Calculated properties

1. tetragonal intermetallic Mn2Hg5 (P4/mbm): HSE06 electronic DOS in a window of about ±0.4 eV centered on the Fermi energy 0.327 states/eV per atom, spin polarisation near the Fermi level -16.60 %, largest atomic spin magnetic moment 4.487 Bohr magnetons [observed: ordered moment = 4.5 μB (tetragonal, for Mn, 4.2 K)]
2. tetragonal barium niobium nickel arsenide (BaNbNiAs2) (I-4m2): HSE06 electronic DOS in a window of about ±0.4 eV centered on the Fermi energy 0.517 states/eV per atom
3. tetragonal intermetallic Pd3Cu2(101) (P4/mmm), 10.8 Å thick film: SG4 (remark: doubtful: it includes the strain energy of another functional's geometry) specific surface energy 1.9 J m-2
4. monoclinic InLiSi2O6(001) (C2/c), 10.1 Å thick film: r2SCAN specific surface energy 1.5 J m-2
5. clinopyroxene InNaGe2O6, neutral oxygen vacancy defect (2-fold site), 40-atom simulation cell: HSE06 average outward displacement of the defect's nearest neighbors -0.276 Å, greatest distance moved by any host atom 0.347 Å
6. cubic intermetallic Y2ZnIn(110) (Fm-3m), 5.1 Å thick film: TM vacuum work function 3.5 eV
7. perovskite yttrium scandate, substitutional chromium on the scandium site, site fraction 1/8: r2SCAN substitutional energy 3.4 eV
8. NbMoCr3C2 (Cm): OFR2 average volume per atom 11 Å^3/atom
9. tetragonal lanthanum copper aluminum silicide (LaCuAlSi2) (I-4m2), (100) surface plane, 4.1 Å thick film: r²SCAN+SOC vacuum work function 3.9 eV
10. Y5PdCu4 (P4/mmm), neutral Pd-on-Cu antisite (site 2 of 2), 40-atom cell, from the pure elements: PBEsol formation energy E_f -1.3 eV
11. tetragonal intermetallic Mg2Pt(101) (I4/mcm), 10.5 Å thick film: r2SCAN vacuum work function 3.8 eV
12. hexagonal Mo3NbS4Se4 (P-6m2): r²SCAN+rVV10 electronic DOS in a window of about ±0.4 eV centered on the Fermi energy 0.213 states/eV per atom